Calculated properties

Crystal	Case	Theory	Remark	Gallium-71 quadrupolar coupling C_Q [MHz]
amorphous InGaZnO4	Ga atom (bonded to 4 O; 3.42 Å from the defect) at an O vacancy holding one H (charge -1; as H on metal; the missing O was bonded to 1 In and 3 Zn; nearest metals In at 1.4 Å, Zn at 2.2 Å, Zn at 2.4 Å, Zn at 3.0 Å and In at 3.2 Å)	LAK on r²SCAN geometries	such values missed their lab check; a learned potential made the glass; metals trap two of the electrons, and in HSE06 such forms are almost never as stable as charge +1; includes a lasting rearrangement of the glass	9.5